Compound  Space group  Functional  Absorption of a small sphere in water (400 to 700 nm) [μm²/μm³]  Absorption of a small sphere in water (700 to 1350 nm) [μm²/μm³]
Ca2Cu3AgSn4  P-4m2  r²SCAN  22  5.1
Sr$_6$Ag$_5$Sn  Cmmm, no. 65  r²SCAN  35  7.5
anyuiite (AuPb$_2$)  -  r²SCAN  10  3.2
Ba$_4$Cd$_3$Tl  I4/mmm, no. 139  r²SCAN  40  8.0
BiInSbO$_6$  P4$_2$nm, no. 102  r²SCAN  6.2  9.4
CuGa  C2/m, no. 12  r²SCAN  11  3.6
Pd2Pt5In  Pbam  r²SCAN  15  2.9
YCu$_4$ZnGa$_2$  R$\bar{3}$m, no. 166  r²SCAN  24  2.6
Y$_3$Al$_4$Si$_2$  P$\bar{6}$2m, no. 189  r²SCAN  11  3.3
Y$_3$Ni$_5$Si  Imma, no. 74  r²SCAN  18  5.5
TiNiZn$_3$  Pm$\bar{3}$m, no. 221  r²SCAN  16  5.4
YMgRhIr  F$\bar{4}$3m, no. 216  r²SCAN  25  5.0
CuZr$_6$N$_4$  Cmcm, no. 63  r²SCAN  22  5.1
TiNi$_{12}$Ge$_3$  P4/mmm, no. 123  r²SCAN  14  2.4
Sc$_2$MnCuC  P4/mmm, no. 123  r²SCAN  18  7.6
CoIr  I4$_1$/amd, no. 141  r²SCAN  7.5  3.2
Hf3Co2Cu  Cmmm  r²SCAN  14  7.3
Y$_2$Cu$_4$ZnGe$_3$  P$\bar{4}$m2, no. 115  r²SCAN  18  7.3
Bi$_3$O$_5$  C2/m, no. 12  r²SCAN  3.1  8.4
Rh4Pt4Sb  I4/mmm  r²SCAN  11  3.1
HfAlSi  Cmcm, no. 63  r²SCAN  11  5.8
Fe2Co2Al  R-3m  r²SCAN  16  6.8
Sc$_3$Pd$_7$Si$_4$  C2/m, no. 12  r²SCAN  17  5.9
ScW$_2$Al$_4$  I4/mmm, no. 139  r²SCAN  16  6.1
Sc5Mg4Ti  P4/mmm  r²SCAN  22  6.3
CaLaTe$_2$  R$\bar{3}$m, no. 166  r²SCAN+rVV10  6.7  22
RhAgZn$_6$  Pmm2, no. 25  r²SCAN  16  4.2
HfTiInC  P$\bar{6}$m2, no. 187  r²SCAN  15  5.2
Ca3Mg2Ag4  C2/m  r²SCAN  36  3.7
Zr$_2$Rh$_5$Pt  Pbam, no. 55  r²SCAN  9.8  4.0
HfZr$_4$C$_4$  I4/m, no. 87  r²SCAN  16  6.0
Ag$_5$Au$_{12}$Al$_2$  Immm, no. 71  r²SCAN  30  1.3